DFT results

r²SCAN gives a (100)-oriented Al$_{9}$Nb$_{2}$Ta surface (C2/m) (thickness t = 4.3 Å) a density of states N(E) averaged over approximately E$_{F}$ ± 0.2 eV of 1.101 states/eV per atom.
r²SCAN predicts that a (11$\bar{2}$0)-oriented BiZrHfSb surface (P$\bar{3}$m1) (thickness t = 4.1 Å) has a density of states N(E) averaged over approximately E$_{F}$ ± 0.2 eV of 0.616 states/eV per atom.
HSE predicts that a thin (10$\bar{1}$1)-oriented layer of Al$_{7}$Ta$_{6}$ (~13 Å thick) has a density of states N(E) averaged over approximately E$_{F}$ ± 0.2 eV of 0.471 states/eV per atom.
PBEsol+SOC predicts that Al$_{3}$Co$_{4}$Ta (I4/mmm) has a density of states N(E) averaged over approximately E$_{F}$ ± 0.2 eV of 0.402 states/eV per atom, a maximum site-projected spin moment of 0.569 Bohr magnetons and a max. abs. orbital moment on a single atom of 0.028 Bohr magnetons.
LDA gives a (100)-oriented NiCuSrP$_{2}$ surface (I$\bar{4}$m2) (thickness t = 8.0 Å) a density of states N(E) averaged over approximately E$_{F}$ ± 0.2 eV of 0.507 states/eV per atom.
HSE predicts that a thin (010)-oriented layer of lead(IV) oxide (thickness ≈ 15 Å, Se substituted for the outermost O) has a density of states N(E) averaged over approximately E$_{F}$ ± 0.2 eV of 0.090 states/eV per atom.
r2SCAN+D3(BJ)-ATM gives MgTi4InN2 (P-6m2) a density of states N(E) averaged over approximately E$_{F}$ ± 0.2 eV of 0.555 states/eV per atom.
GGA-PBEsol predicts that a thin (001)-oriented layer of Cu$_{3}$Au$_{2}$ (~15 Å thick) has a density of states N(E) averaged over approximately E$_{F}$ ± 0.2 eV of 0.299 states/eV per atom.
HSE predicts that a (001)-oriented Zn$_{2}$Au$_{5}$ surface (C2/c) (thickness t = 3.7 Å) has a density of states N(E) averaged over approximately E$_{F}$ ± 0.2 eV of 0.228 states/eV per atom.
r²SCAN predicts that a (110)-oriented Sn$_{5}$GaMg$_{4}$ surface (P4/mmm) (thickness t = 4.7 Å) has a density of states N(E) averaged over approximately E$_{F}$ ± 0.2 eV of 0.386 states/eV per atom.
GGA-PBEsol predicts that a (110)-oriented AgNiMg$_{2}$ surface (Fm$\bar{3}$m) (thickness t = 11.1 Å) has a density of states N(E) averaged over approximately E$_{F}$ ± 0.2 eV of 0.447 states/eV per atom.
r²SCAN predicts that the (001) surface of Sr2Ga3 (Cmcm) (6.5 Å film) has a density of states N(E) averaged over approximately E$_{F}$ ± 0.2 eV of 0.676 states/eV per atom.
r²SCAN gives the (100) surface of ScAuAg (P4/nmm) (5.3 Å film) a density of states N(E) averaged over approximately E$_{F}$ ± 0.2 eV of 0.743 states/eV per atom.
HSE predicts that GaNiPdTi (F$\bar{4}$3m) has a density of states N(E) averaged over approximately E$_{F}$ ± 0.2 eV of 0.576 states/eV per atom and an average Fermi velocity of 4.251 10⁵ m/s.
HSEsol gives a (001)-oriented Ni$_{2}$PtCo$_{2}$ surface (C2/m) (thickness t = 8.1 Å) (remark: doubtful: the run may have ended in a false, metastable or unconverged electronic or spin state) a density of states N(E) averaged over approximately E$_{F}$ ± 0.2 eV of 0.256 states/eV per atom, a degree of spin polarisation around E$_{F}$ of -6.61 % and a maximum site-projected spin moment of 2.516 Bohr magnetons.
r²SCAN gives a thin (10$\bar{1}$0)-oriented layer of BiMg$_{5}$ (thickness ≈ 8 Å, indexed as {11-20} in the underlying hexagonal cell, In substituted for the outermost Mg) (remark: doubtful) a density of states N(E) averaged over approximately E$_{F}$ ± 0.2 eV of 0.351 states/eV per atom.
r²SCAN predicts that a (11$\bar{2}$0)-oriented BiInTi$_{4}$N$_{2}$ surface (P$\bar{6}$m2) (thickness t = 8.0 Å) has a density of states N(E) averaged over approximately E$_{F}$ ± 0.2 eV of 0.614 states/eV per atom.
HSE gives the (010) surface of Sc2HfNiCu2Al3 (Amm2) (12.0 Å film) a density of states N(E) averaged over approximately E$_{F}$ ± 0.2 eV of 0.450 states/eV per atom.
GGA-PBEsol predicts that a (101)-oriented Sn$_{4}$PtIr surface (P4/mmm) (thickness t = 11.1 Å) has a density of states N(E) averaged over approximately E$_{F}$ ± 0.2 eV of 0.286 states/eV per atom.
r²SCAN gives the (100) surface of Fe2TlSe2 (I4/mmm) (3.6 Å film) a density of states N(E) averaged over approximately E$_{F}$ ± 0.2 eV of 0.549 states/eV per atom, a degree of spin polarisation around E$_{F}$ of -68.00 % and a maximum site-projected spin moment of 2.940 Bohr magnetons.
AM05 predicts that a (110)-oriented CuCaO$_{2}$ surface (Cmmm) (thickness t = 8.1 Å) has a density of states N(E) averaged over approximately E$_{F}$ ± 0.2 eV of 0.942 states/eV per atom.
HISS predicts that a (001) film of Co5Ni2 (about 11 Å thick ({210} on the underlying cubic axes), with Fe for the outermost Co) (remark: doubtful: the run may have ended in a false, metastable or unconverged electronic or spin state) has a density of states N(E) averaged over approximately E$_{F}$ ± 0.2 eV of 0.121 states/eV per atom, a degree of spin polarisation around E$_{F}$ of 43.81 % and a maximum site-projected spin moment of 3.359 Bohr magnetons.
HSE predicts that a (100)-oriented InCu$_{2}$Lu$_{2}$ surface (P4/mbm) (thickness t = 10.9 Å) has a density of states N(E) averaged over approximately E$_{F}$ ± 0.2 eV of 0.589 states/eV per atom.
rMS-RPBEl predicts that the (010) surface of In4Bi (C2/m) (9.4 Å film) has a density of states N(E) averaged over approximately E$_{F}$ ± 0.2 eV of 0.494 states/eV per atom.
r2SCAN+SOC gives a (11$\bar{2}$0)-oriented PtMg$_{4}$Si$_{2}$ surface (R$\bar{3}$m) (thickness t = 11.0 Å) a density of states N(E) averaged over approximately E$_{F}$ ± 0.2 eV of 0.424 states/eV per atom.
MS-B86bl gives AlTa$_{2}$C (R3m) a density of states N(E) averaged over approximately E$_{F}$ ± 0.2 eV of 0.325 states/eV per atom and an average Fermi velocity of 5.796 10⁵ m/s.
GGA-PBEsol predicts that CuAu$_{4}$ (I4/mmm) has a density of states N(E) averaged over approximately E$_{F}$ ± 0.2 eV of 0.272 states/eV per atom, a polycrystalline shear modulus in the Voigt-Reuss-Hill approximation of 28.15 GPa, a VRH Young's modulus of 80.14 GPa, a Poisson's ratio from the Hill-averaged bulk and shear moduli of 0.423, a polycrystalline longitudinal sound velocity of 3.447 km s⁻¹ and a transverse sound velocity v$_{t}$ of the polycrystalline aggregate of 1.258 km s⁻¹.
HSE12s gives a (101)-oriented Nb$_{4}$TiGe$_{3}$ surface (I4/mcm) (thickness t = 11.2 Å) a density of states N(E) averaged over approximately E$_{F}$ ± 0.2 eV of 0.443 states/eV per atom.
GGA-PBEsol predicts that a (010)-oriented Y$_{6}$AsSb$_{5}$ surface (C2/m) (thickness t = 12.8 Å) has a density of states N(E) averaged over approximately E$_{F}$ ± 0.2 eV of 0.285 states/eV per atom.
MS-PBEl predicts that the (110) surface of MgLaYAg (P4mm) (7.9 Å film) has a density of states N(E) averaged over approximately E$_{F}$ ± 0.2 eV of 1.123 states/eV per atom.
GGA-PBEsol gives W$_{8}$V (I4/mmm) a density of states N(E) averaged over approximately E$_{F}$ ± 0.2 eV of 0.426 states/eV per atom.
GGA-PBEsol predicts that Cu$_{3}$Ni (Pmmn) has a density of states N(E) averaged over approximately E$_{F}$ ± 0.2 eV of 0.450 states/eV per atom.